According to r2SCAN, double perovskite Ba2CaMoO6 has an electronic permittivity of 4.44, a lowest optical vibration at Γ of -77 cm⁻¹ and a highest vibration at Γ, with the longitudinal shift of 811 cm⁻¹.
At the r2SCAN level, Na6ZnS4 (space group P63mc, #186) shows an electronic permittivity of 3.62.
At the r2SCAN level, SrNb2O6 (space group P21/c) shows an electronic permittivity of 4.72, a lowest optical vibration at Γ of 81 cm⁻¹, a highest vibration at Γ, with the longitudinal shift of 889 cm⁻¹ and a mean frequency of the polar vibrations of 163 cm⁻¹.
According to r2SCAN, MoTe2O7 (space group Pmn21, #31) has an electronic permittivity of 4.37.
At the r2SCAN level, ordered ZnSe0.5S0.5 (space group P-4m2, #115) shows an electronic permittivity of 5.90, a lowest optical vibration at Γ of 82 cm⁻¹, a highest vibration at Γ, with the longitudinal shift of 321 cm⁻¹ and a polar coupling factor 1/ε∞ − 1/ε0 of 0.0586.
According to r2SCAN, Ca5MgP4 (space group Pm, #6) has an electronic permittivity of 6.57.
At the r2SCAN level, NaSrP (space group P4/nmm) shows an electronic permittivity of 6.75, a lowest optical vibration at Γ of 94 cm⁻¹, a highest vibration at Γ, with the longitudinal shift of 282 cm⁻¹ and a mean frequency of the polar vibrations of 155 cm⁻¹.
At the r2SCAN level, MgZn(SeCN)4 (space group R3, #146) shows an electronic permittivity of 3.24, a lowest optical vibration at Γ of 32 cm⁻¹ and a highest vibration at Γ, with the longitudinal shift of 2202 cm⁻¹.
According to r2SCAN, calcite-type ScBO3 has an electronic permittivity of 3.63, a lowest optical vibration at Γ of 188 cm⁻¹, a highest vibration at Γ, with the longitudinal shift of 1383 cm⁻¹ and a mean frequency of the polar vibrations of 274 cm⁻¹.
According to r2SCAN, AlAs has an electronic permittivity of 8.18. Measurements on it find an electronic permittivity of 8.16 (300 K).
At the HSE06 level, RaPb2F6 (space group P-3m1, #164) shows an electronic permittivity of 2.72, a lowest optical vibration of -17 cm⁻¹ and a top vibration frequency of 333 cm⁻¹.
At the r2SCAN level, Sr2BiScO6 (space group R-3) shows an electronic permittivity of 4.39, a lowest optical vibration at Γ of -33 cm⁻¹ and a highest vibration at Γ, with the longitudinal shift of 714 cm⁻¹.
At the r2SCAN level, Hf2N2S (space group Immm, #71) shows an electronic permittivity of 7.09, a lowest optical vibration at Γ of 103 cm⁻¹, a highest vibration at Γ, with the longitudinal shift of 725 cm⁻¹ and a mean frequency of the polar vibrations of 211 cm⁻¹.
At the r2SCAN level, Na2Li4Br3Cl3 (space group Cm) shows an electronic permittivity of 2.41, a lowest optical vibration at Γ of 49 cm⁻¹, a highest vibration at Γ, with the longitudinal shift of 394 cm⁻¹ and a mean frequency of the polar vibrations of 172 cm⁻¹.
At the r2SCAN level, Na2ThP2 (space group P-3m1, #164) shows an electronic permittivity of 8.12.
At the r2SCAN level, Hg2SO4 (space group P2/c, #13) shows an electronic permittivity of 3.82.
At the r2SCAN level, Cu2ZnTiS4 (space group I-4) shows an electronic permittivity of 10.42.
At the r2SCAN level, NaScF4 (space group Cc, #9) shows an electronic permittivity of 2.25, a lowest optical vibration at Γ of 82 cm⁻¹, a highest vibration at Γ, with the longitudinal shift of 638 cm⁻¹ and a mean frequency of the polar vibrations of 159 cm⁻¹.
At the r2SCAN level, BaLa2O4 (space group Pnma) shows an electronic permittivity of 4.22, a lowest optical vibration at Γ of 44 cm⁻¹, a highest vibration at Γ, with the longitudinal shift of 549 cm⁻¹ and a mean frequency of the polar vibrations of 113 cm⁻¹.
At the r2SCAN level, Li2NbOCl4 (space group C2/m, #12) shows an electronic permittivity of 4.01.
According to r2SCAN, ZrTi2O6 (space group Imma, #74) has an electronic permittivity of 5.91, a lowest optical vibration of -36 cm⁻¹, a highest vibration at Γ, with the longitudinal shift of 821 cm⁻¹, a largest principal refractive index of 2.55 and a largest principal Born charge of Zr of 6.92 e.
At the r2SCAN level, paraelectric SbSI shows an electronic permittivity of 9.06. When SbSI (phase not stated) is measured, the electronic permittivity is 10 (along c, 295 K).
According to r2SCAN, LiBF4 (space group I41/amd, #141) has an electronic permittivity of 1.89, a lowest optical vibration of 62 cm⁻¹, a highest vibration at Γ, with the longitudinal shift of 1215 cm⁻¹ and a polar coupling factor 1/ε∞ − 1/ε0 of 0.474.
At the r2SCAN level, Cs2S (space group P-3m1, #164) shows an electronic permittivity of 3.49.
According to r2SCAN, Ca3Mg3Te2O12 (space group R3, #146) has an electronic permittivity of 3.38, a lowest optical vibration at Γ of 105 cm⁻¹, a highest vibration at Γ, with the longitudinal shift of 782 cm⁻¹ and a mean frequency of the polar vibrations of 224 cm⁻¹.
At the r2SCAN level, LuTiNbO6 (space group P3, #143) shows an electronic permittivity of 4.86, a lowest optical vibration at Γ of 115 cm⁻¹ and a highest vibration at Γ, with the longitudinal shift of 780 cm⁻¹.
At the r2SCAN level, RbIn(OH)4 (space group C2) shows an electronic permittivity of 2.73, a lowest optical vibration at Γ of 50 cm⁻¹ and a highest vibration at Γ, with the longitudinal shift of 3737 cm⁻¹.
At the r2SCAN level, CaThP2 (space group R-3m) shows an electronic permittivity of 11.33.
At the r2SCAN level, TlICl2 (space group R-3m, #166) shows an electronic permittivity of 4.66.
At the r2SCAN level, CsSrI3 (space group Cmcm) shows an electronic permittivity of 3.23.
According to r2SCAN, SrCdSbH (space group P3m1, #156) has an electronic permittivity of 9.71, a lowest optical vibration at Γ of 89 cm⁻¹, a highest vibration at Γ, with the longitudinal shift of 1244 cm⁻¹ and a mean frequency of the polar vibrations of 115 cm⁻¹.
At the r2SCAN level, LiSrBiSe3 (space group Imm2, #44) shows an electronic permittivity of 10.62.